Relaxed structures from a DFT study of these cases:
- Rh in place of one W atom in the top plane of the W(110) surface
- Rh in place of one W atom 2.2 Å below the W(110) surface
- Rh in place of one W atom 4.4 Å below the W(110) surface

They can include metastable forms, forms that only their symmetry keeps from distorting, and reference structures, such as a clean host or a free molecule. Many lattices were held, and may come from another functional. Learned potentials proposed many of the starting structures, and made any amorphous part.

A slab (1 Rh and 47 W atoms), relaxed in rev-vdW-DF2 with the first 16 atoms held:
48
Lattice="7.7703 0 0 -2.5901 7.3259 0 0 0 24.7" pbc="T T F"
W 0 0 5.5
W 2.59 0.916 5.5
W 5.18 1.831 5.5
W 0 2.747 5.5
W 2.59 3.663 5.5
W 5.18 4.579 5.5
W 0 5.494 5.5
W 2.59 6.41 5.5
W 3.885 0 7.743
W 6.475 0.916 7.743
W 1.295 1.831 7.743
W 3.885 2.747 7.743
W -1.295 3.663 7.743
W 1.295 4.579 7.743
W 3.885 5.494 7.743
W -1.295 6.41 7.743
W 0 0 9.993
W 2.591 0.917 9.986
W 5.179 1.832 9.989
W 0 2.747 9.988
W 2.591 3.662 9.989
W 5.179 4.577 9.986
W 0 5.494 9.993
W 2.59 6.41 9.988
W 6.469 0.919 12.224
W 1.295 1.829 12.23
W 3.885 2.747 12.235
W -1.296 3.665 12.23
W 1.301 4.574 12.224
W 3.887 5.494 12.23
W -1.295 6.41 12.232
W 1.292 7.325 12.23
W 7.749 0.014 14.456
W 2.577 0.897 14.496
W 5.177 1.833 14.484
W 0 2.746 14.49
W 2.593 3.66 14.484
W 5.193 4.596 14.496
W 0.02 5.479 14.456
W 2.59 6.41 14.49
W 3.92 0.017 16.647
W 6.477 0.912 16.636
W 1.301 1.869 16.647
W 3.885 2.746 16.648
W 6.469 3.622 16.646
W 1.292 4.579 16.636
W 3.85 5.474 16.646
Rh -1.296 6.409 16.583

A slab (1 Rh and 47 W atoms), relaxed in rev-vdW-DF2 with the first 16 atoms held:
48
Lattice="7.7703 0 0 -2.5901 7.3259 0 0 0 24.7" pbc="T T F"
W 0 0 5.5
W 2.59 0.916 5.5
W 5.18 1.831 5.5
W 0 2.747 5.5
W 2.59 3.663 5.5
W 5.18 4.579 5.5
W 0 5.494 5.5
W 2.59 6.41 5.5
W 3.885 0 7.743
W 6.475 0.916 7.743
W 1.295 1.831 7.743
W 3.885 2.747 7.743
W -1.295 3.663 7.743
W 1.295 4.579 7.743
W 3.885 5.494 7.743
W -1.295 6.41 7.743
W 2.59 0.916 10.004
W 5.181 1.832 9.989
W 0.006 2.743 9.975
W 2.591 3.664 9.989
W 5.18 4.579 9.991
W 0 5.493 9.989
W 2.584 6.414 9.975
W 5.18 7.325 9.989
W 3.883 0.001 12.227
W 6.475 0.916 12.226
W 1.297 1.83 12.227
W 3.899 2.766 12.247
W -1.279 3.652 12.202
W 1.295 4.578 12.226
W 3.869 5.505 12.202
W -1.308 6.391 12.247
Rh 5.18 4.58 14.386
W 0.002 0.01 14.492
W 2.591 0.915 14.461
W 5.179 1.822 14.492
W -0.042 2.777 14.475
W 2.582 3.658 14.493
W 0.009 5.499 14.492
W 2.632 6.38 14.475
W 3.882 0.002 16.631
W 6.476 0.915 16.648
W 1.299 1.829 16.632
W 3.909 2.78 16.589
W 1.296 4.579 16.648
W -1.318 6.377 16.588
W -1.249 3.63 16.679
W 3.84 5.526 16.679

A slab (1 Rh and 47 W atoms), relaxed in rev-vdW-DF2 with the first 16 atoms held:
48
Lattice="7.7703 0 0 -2.5901 7.3259 0 0 0 24.7" pbc="T T F"
W 0 0 5.5
W 2.59 0.916 5.5
W 5.18 1.831 5.5
W 0 2.747 5.5
W 2.59 3.663 5.5
W 5.18 4.579 5.5
W 0 5.494 5.5
W 2.59 6.41 5.5
W 3.885 0 7.743
W 6.475 0.916 7.743
W 1.295 1.831 7.743
W 3.885 2.747 7.743
W -1.295 3.663 7.743
W 1.295 4.579 7.743
W 3.885 5.494 7.743
W -1.295 6.41 7.743
W 7.756 0.01 9.968
W 2.576 0.896 10.009
W 5.178 1.833 9.986
W 0 2.747 9.986
W 2.592 3.662 9.986
W 5.194 4.598 10.008
W 0.014 5.484 9.968
W 2.59 6.41 9.986
W 3.908 0.009 12.224
W 6.505 0.895 12.218
W 1.296 1.856 12.224
W 3.885 2.747 12.219
W 6.474 3.639 12.224
W 1.266 4.6 12.218
W 3.863 5.485 12.224
Rh -1.295 6.411 12.219
W 2.576 0.895 14.441
W 5.195 4.599 14.441
W 7.76 0.006 14.493
W 5.18 1.831 14.474
W 0 2.747 14.469
W 2.59 3.663 14.474
W 0.01 5.487 14.493
W 2.59 6.41 14.469
W 1.292 1.826 16.63
W 3.885 2.747 16.608
W -1.292 3.667 16.63
W 3.889 5.498 16.63
W -1.295 6.41 16.637
W 1.292 7.321 16.63
W 6.473 0.917 16.654
W 1.298 4.577 16.654
